DFT results

Hᵢ-Ta_Hf in hafnium zirconate [Pc, no. 7] (polar orthorhombic phase, Hf and Zr in alternate (001) planes, charge +1, spin 1/2, about C1 symmetry, nucleus: Ta with 7 O at 2.01 to 2.31 Å, part of the defect and with the most spin) was studied in DD-PBE0 on HSE06 geometries (remark: transition-metal guests' couplings missed their lab check; this charge is never the stable one; the orbital term is left out, and may be large; the isotropic part lacks core polarization), where its ¹⁸¹Ta anisotropic hyperfine parameter b (A∥ = a + 2b) equals -72.5 MHz.
non-crystalline Ru₅₄Ta₃₆C₁₀ (melt-quenched, atoms at rest) was studied in LDA + Kubo-Greenwood on PBEsol geometries (remark: the same calculation in r2SCAN missed its lab check on glasses; a learned potential made the glass), where its zero-temperature resistivity equals 139 micro-ohm cm.
Within r2SCAN on r2SCAN+rVV10 geometries, a Cl atom (bonded to Mo) of intact adsorbed MoCl5 on bare, distorted (100) surface of cubic TaN (coverage 0.65 per nm²) (remark: the thin slab distorts; the surface is metastable, as it has a lower form; may be in another magnetic state) is found to have an initial-state Bader charge of Cl (no core hole) of -0.60 e, a Cl Bader charge (core-hole state, incl. hole charge) of 0.02 e and an adsorbate's uptake of Bader electrons in response to core ionisation (overstates the charge transfer) of 0.77.
A Si atom (bonded to 3 N at 1.76 to 2.03 Å; 3.7 Å from the defect's centre; 5.4 Å into the amorphous Si3N4 from the other interface) at an N vacancy (charge -3; 5.8 Å into the amorphous Si3N4 from the interface) in a stack of SiO2 on Si3N4 was studied in PBEsol ΔSCF on HSE06 geometries (remark: atoms' shifts narrowly missed their lab check; one small model of the interface; atoms move off their sites; a lower structure may be missing; the frozen core made Si's shifts 12% too large in test molecules), where its Si 2p BE shift vs. the same atom without the defect equals -3.17 eV, its Si 2p ΔBE, initial-state part (with defect minus without, same atom) equals -3.04 eV and its final-state term of ΔE_B(Si 2p) relative to the same atom in the defect-free model equals -0.13 eV.
the product complex of the gas-phase abstraction TaH3Cp2 + Br → TaH2Cp2 + HBr (doublet) was studied in PBE0-D3(BJ)//ωB97X-D3(BJ) (remark: not checked against measurements; strong spin-orbit coupling is left out), where its enthalpy relative to the separated reactants at 298 K equals -144.8 kJ/mol.
W migration by the interstitial mechanism in MoC [P-6m2] was studied in r²SCAN, where its tungsten Bader net charge in the minimum-energy state equals 1.50 e, its magnetic moment of the tungsten atom in the minimum-energy configuration equals 0 Bohr magnetons, its relaxation volume Ω_rel of the lowest-energy state equals 19.3 Å^3 and its minimum W-C distance in the ground state equals 2.17 Å.
The etch step (*N)2SiF2 + HF(g) + H2O(g) → (*N)SiF3 + *NH + H2O(g) (HF breaking the Si-N back bond, with H2O as the proton's relay; once the site has reacted with 1 HF) on amorphous Si3N4 with 4.3 NH2 and 4.3 NH per nm² (at the Si that starts bonded to F at 1.59, F at 1.60, N at 1.71 and N at 1.73 Å, whose 1.71 Å bond breaks, 1.16 nm² cell) was studied in r2SCAN+rVV10 (remark: its edge-sharing tetrahedra may be unusually reactive; one patch of a glass that a learned potential made; one site of one small amorphous model; the surface is metastable, as it has a lower form), where its final-state length of the newly formed Si–F bond equals 1.59 Å and its final-state length of the newly formed N–H bond equals 1.01 Å.
The etch reaction NiF2(s) + pyridine(g) → NiF2(py)(g) (py = pyridine) of bulk NiF2 [P42/mnm] was studied in ωB97M-V//r2SCAN+rVV10 (remark: only r2SCAN+rVV10 has a lab check's verdict), where its overall reaction energy per atom removed equals 2.01 eV.
One Ne atom in glassy ZnSnO₃ (at one cell's bottleneck, in a ring of 4 Sn, 1 Zn and 5 O atoms, centred 1.63 Å from the nearest atom of the undisturbed glass, closest contact Ne to O 2.20 Å) was studied in r2SCAN+rVV10 (remark: a learned potential made the glass; the energy may include a settling of the glass), where its hop distance over the barrier equals 3.7 Å, its net displacement of the most displaced host atom in the barrier-crossing event equals 0.3 Å, its barrier height of that single hop above the higher of its two minima, at coarser numerical settings equals 0.99 eV and its E_m of that single hop from its lower-energy site (coarser settings) equals 1.27 eV.
An ordered monolayer of the carboxylic acid C12H24O3 (R-COOH → RCOO* + ½ H2, R = 11-hydroxyundecyl) on unmodified RuAl (110) surface (3.19 molecules per nm², 2 per cell) was studied in BEEF-vdW on rev-vdW-DF2 geometries (remark: this kind of calculation missed its lab check; r2SCAN+rVV10's magnetism here may be an artefact; such changes were mostly too negative), where its work-function modification Δϕ due to the coating equals -0.98 eV.
Within LAK on r2SCAN geometries, an O atom (bonded to 2 In, 1 Ga and 1 Zn; to 1 In, 1 Ga and 1 Zn without the defect; 3.67 Å from the defect) at interstitial H (charge +1; as a hydroxyl; nearest metals Ga at 2.5 Å, In at 2.7 Å, Zn at 2.8 Å, Ga at 3.1 Å and In at 3.1 Å) in amorphous mixed oxide of indium, gallium and zinc in the atomic proportions 3:2:1 (remark: such values missed their lab check; a learned potential made the glass; includes a lasting rearrangement of the glass) is found to have a ¹⁷O quadrupolar coupling constant C_Q of 1.91 MHz.
An O atom (neighbours Ga at 1.89 Å (which has 4 O), Ga at 1.90 Å (4 O), Ga at 2.02 Å (5 O), Ga at 2.05 Å (5 O); 3.69 Å from the defect) at an O vacancy (charge +2; the missing O was bonded to 3 Ga; nearest metals Ga at 1.8 Å, Ga at 1.9 Å, Ga at 2.6 Å, Ga at 3.2 Å and Ga at 3.3 Å) in amorphous Ga-Zn oxide (Ga:Zn = 5:1) (1 eV broadening, energy scale calibrated to ZnO's measured peak) was studied in LAK with a full core hole on r2SCAN geometries (remark: not checked against measurements; a learned potential made the glass; includes a lasting rearrangement of the glass), where its O K-edge absorption intensity at the top of peak 1 of 3 (as a cross section) equals 1.39 Mb, its O K-edge absorption cross section at the 2nd of 3 peaks equals 0.93 Mb and its oxygen K-edge X-ray absorption cross section at peak 3 of 3 equals 0.60 Mb.
Within r2SCAN + transition-state theory, interstitial H in non-crystalline In-Mg oxide of metal ratio In:Mg = 5:1 (145-atom sample no. 4) (remark: a learned potential made the glass; not checked against measurements) is found to have a kinetic isotope effect for diffusion, D_H/D_D, at 100 °C of 2.7, a kinetic isotope effect for diffusion, D_H/D_D, at 200 °C of 2.2, a kinetic isotope effect for diffusion, D_H/D_D, at 300 °C of 2.0 and a kinetic isotope effect for diffusion, D_H/D_D, at 400 °C of 1.8.
Mg-for-Mo substitution at the CSL interface of tetragonal MoSi₂(110) and TiN(111) (Ti-terminated) (one solute atom per 0.71 nm², matched at 4:9 surface cells, rotated by 0.1°, TiN strained by 0.9% and 0.6%) was studied in PBEsol (remark: not checked against measurements; an idealized interface, with no sites tried inside the TiN), where its energy change on moving the solute from a substitutional site in bulk MoSi₂ to the most stable segregation site equals -1.33 eV.
an interfacial N-vacancy–F complex in the coherently strained Al₀.₂₅Ga₀.₇₅N/GaN(0001) heterostructure (1.0 Å into the Al0.25Ga0.75N from interface 1, the Ga face, (0001), of GaN against Al0.25Ga0.75N) was studied in HSE06 (remark: one site in one model; not checked against measurements), where its binding energy of F relative to a free F atom (positive if bound), charge state +2 before and after binding equals 6.19 eV, its binding energy of F relative to a free F atom (positive if bound), charge state +1 before and after binding equals 3.66 eV, its binding energy of F relative to a free F atom (positive if bound), charge state 0 before and after binding equals 4.27 eV, its energy released on binding a free F atom when E_F lies at the top of the GaN valence band equals 5.68 eV, its E_b vs. free F atom (E_F = E_v + E_g/2 in GaN, > 0 if bound) equals 5.01 eV and its energy released on binding a free F atom with the Fermi level at the bottom of the GaN conduction band equals 4.26 eV.
Within RPBE on r2SCAN geometries, one impact of a neutral 25 eV Ar atom on silanol-bearing (4.9 single SiOH per nm²) α-cristobalite SiO₂(101) given 2.5 HF per nm² (incident along the normal, aimed at a point 0.1 Å from the highest Si atom, on a line that passes 0.65 Å from F 0.4 Å above the top and 0.10 Å from Si 1.1 Å below the top, slab at 0 K, at the moment of the greatest force on the projectile) (remark: not checked against measurements; one trajectory, not a mean) is found to have a potential energy relative to the slab at rest and the projectile at infinity of 8.54 eV.
The band of the bend of OH bonded to Mo and Si (the higher in wavenumber of 2 such; one mode per cell) at the reacting site after the step O-H* + MoO2Cl2 → O-MoO2Cl* + HCl on fully OH-covered Si-face 4H-SiC(0001) surface (one OH on each surface Si) (1.0 nm² cell) was studied in rev-vdW-DF2 (remark: not checked against measurements; an idealized termination; the product may have lower forms), where its out-of-plane IR intensity per cell equals 210 km/mol.
wz-Al₀.₆₇Sc₀.₃₃N alloyed with P at an anion fraction of 2.08% (stress-free, one quasi-random Al32Sc16PN47 cell, lowest unconstrained path found for polarization reversal in 48 formula units) was studied in HSE06 on r2SCAN+rVV10 geometries, where its calculated VBM–CBM gap (at the transition state) equals 3.65 eV.
N on O's site next to N on O's site in θ-Al2O3 [C2/m] (charge +1, spin 1/2, on the O site with 3 Al at a mean 1.79 Å and the O site with 3 Al at a mean 1.79 Å, about C2h symmetry, nucleus: Al with 5 O at 1.85 to 2.00 Å and 1 N at 2.04 Å, 2.04 Å from the atom with the most spin, mean of 2 alike) was studied in DD-PBE0 on HSE06 geometries (remark: this charge is never the stable one), where its quadrupole coupling constant C_Q(²⁷Al) equals 2.63 MHz and its Voronoi spin population of the atom equals -0.002 electrons.
AlN (wurtzite), Zn content 8.33% and Ti content 8.33% of cation sites ((0001) film at +3% biaxial strain, one quasi-random Al40Zn4Ti4N48 cell, uniform polarization reversal through the layered hexagonal structure) was studied in PBEsol (remark: the same calculation in r2SCAN+rVV10 missed its lab check; real films switch at far lower fields), where its intrinsic switching field from the maximum slope of the energy path, forward equals 15.1 MV/cm and its intrinsic switching field from the maximum slope of the energy path, backward equals 14.6 MV/cm.
Within r²SCAN, an In atom (bonded to 5 O at 2.09 to 2.19 Å) in amorphous mixed oxide of indium, gallium and zinc in the atomic proportions 2:1:3 (defect-free, quenched sample 5) (remark: such values missed their lab check, which had only other elements; a learned potential made the glass) is found to have a ¹¹⁵In C_Q of 288 MHz and an asymmetry parameter of the nuclear quadrupole interaction of 0.33.
An In atom (bonded to 5 O; to 4 O without the defect; 3.97 Å from the defect) at an O vacancy with one H 2.5 Å away (charge -1; as H on metal; the missing O was bonded to 4 In; the metals nearest to the vacant site are In at 1.9 Å, In at 2.0 Å, In at 2.0 Å, In at 2.4 Å and In at 3.7 Å) in amorphous In-Ga-Zn oxide (In:Ga:Zn = 4:1:1) was studied in LAK on r2SCAN geometries (remark: such values missed their lab check, which had only other elements; a learned potential made the glass; the structure isn't a minimum in HSE06; it may ionize in a larger cell; metals trap two of the electrons, and in HSE06 such forms are almost never as stable as charge +1; includes a lasting rearrangement of the glass), where its ¹¹⁵In C_Q equals 233 MHz.
Within r²SCAN, Zn_Ga-Ti_Ga in beta-gallium sesquioxide (in its lowest form at each charge) (remark: not checked against measurements) is found to have a lowest eigenvalue of the elastic dipole tensor in charge state 0 (positive for lattice expansion) of 5.0 eV, a median of the three elastic dipole tensor eigenvalues for the defect with charge 0 (positive when the crystal tends to expand) of 5.1 eV and a P_1 in the 0 charge state (elastic dipole principal values ordered P_1 ≥ P_2 ≥ P_3, positive for dilatation of the crystal) of 6.0 eV.
A Zn atom (bonded to 4 O; 3.76 Å from the defect) at an O vacancy (charge 0; the missing O was bonded to 2 Ga and 2 Zn; nearest metals Zn at 2.1 Å, Ga at 2.2 Å, Ga at 2.2 Å, Zn at 2.3 Å and Ga at 3.5 Å) in Ga-Zn-O in the amorphous phase (Ga:Zn at. ratio 2:1) was studied in r²SCAN (remark: such values missed their lab check; a learned potential made the glass), where its ⁶⁷Zn quadrupolar coupling constant C_Q equals -23.2 MHz and its asymmetry parameter of the nuclear quadrupole interaction equals 0.48.
Within B3LYP-D4/C-PCM, the second saddle point on the aqueous H₂O₂ oxidation pathway of the In-P bond of In(OH)₂(H₂O)-PH₂, a cluster model of InP (1 further explicit water, etchant at 1 mol/L, multistep oxidation; at this point: In-O forms) is found to have a r(In–P_leaving) of 2.537 Å, an imaginary-mode frequency ν_i (magnitude) of 56 cm-1, an indium–oxygen separation along the forming bond of 2.822 Å and an angle θ between the incipient bond and the bond to the leaving group (LG) of 80 degrees.
the aqueous complexation reaction [Pb(C₃H₄N₂)(H₂O)₅]2+ + C₃H₄N₂ = [Pb(C₃H₄N₂)₂(H₂O)₄]2+ + H₂O (ligand, in any protonation state: pyrazole) was studied in PBE0-D3(BJ)/SMD//B3LYP-D4 with 12 explicit outer waters (remark: the same calculation in ωB97M-V/SMD missed its lab check; the method's mean absolute error on like measurements is 3.3 log units), where its common logarithm of the equilibrium binding constant at 25 °C equals -0.2.
An ordered monolayer of C6H6O (R-OH → RO* + H*, R = phenyl, H* on a surface anion) on clean rutile SnO₂ (110) surface (2.33 molecules per nm², 1 per cell) was studied in r2SCAN+rVV10 on rev-vdW-DF2 geometries (remark: not checked against measurements; sensitive to the slab's thickness), where its energy change per molecule on reaction of the gas with the uncoated surface (negative if energy is released) equals -2.55 eV.
Within RPBE//rev-vdW-DF2, acac adsorbed on Al-terminated NiAl(100) (acac: acetylacetonate) (remark: the same calculation in rev-vdW-DF2 missed its lab check) is found to have a formation energy E_f with respect to gaseous CH₄, H₂O and H₂ of 4.12 eV.
the reaction Al(hfac)I* → AlI* + hfac* on Al/Cu-terminated θ-CuAl2(101) (hfac: hexafluoroacetylacetonate) was studied in rev-vdW-DF2 (remark: this method missed its lab check; the surface itself rearranges), where its activation energy (E_a) relative to the adsorbed reactant state equals 1.39 eV.
Within HSE06 on r2SCAN geometries, an O atom (bonded to 1 In and 2 Zn; 1.69 Å from the defect) at interstitial H (charge +1; as a hydroxyl; nearest metals Zn at 2.5 Å, Zn at 2.5 Å, In at 2.6 Å, Zn at 2.9 Å and Zn at 2.9 Å) in amorphous In-Zn oxide (In:Zn = 1:1) (remark: such values missed their lab check; a learned potential made the glass) is found to have a ¹⁷O quadrupolar coupling constant C_Q of 3.26 MHz.
Ag on Si's site at the 30° Shockley partial in Si [Fd-3m] (Burgers vector 1/6⟨112⟩, line along ⟨110⟩, glide plane (111), core structure: glide set, with its core atoms paired along the line, one defect per 15.4 Å of line) was studied in r²SCAN (remark: this method missed its lab check), where its E_b to the dislocation (E_b > 0 attractive), E_F at midgap, q_core = -1, q_bulk = 0 equals 1.35 eV, its segregation energy to the dislocation for charge state +1, sign chosen so that positive means attraction equals 1.27 eV, its segregation energy to the dislocation for charge state 0, sign chosen so that positive means attraction equals 1.28 eV and its segregation energy to the dislocation for charge state -1, sign chosen so that positive means attraction equals 1.51 eV.
tantalum trialuminide [I4/mmm, no. 139] (D022 structure, under a constant hydrostatic pressure of 4 GPa, in shear on (001) along [010], other stresses relaxed, stress and strain counted from the hydrostatic state) was studied in r²SCAN (remark: not checked against measurements; in r2SCAN an instability sets in before the peak), where its ideal shear strength (first maximum of the true stress) equals 21.9 GPa and its engineering shear strain γ at the ideal shear strength equals 30 %.